Computed values

We ran GGA-PBEsol on Pt/Rh(111) (single adatom, 1.5% biaxial compression) and found that its distance to the nearest Rh atom (at its lowest site) is 2.53 Å, its height above the clean surface's outermost atom (at its lowest site) is 2.02 Å, its Bader charge (at its lowest site) is -0.20 e, its magnitude of its Hirshfeld spin moment (at its lowest site) is 0.00 μB and its energy in the hcp hollow less that in the fcc hollow is 0.067 eV.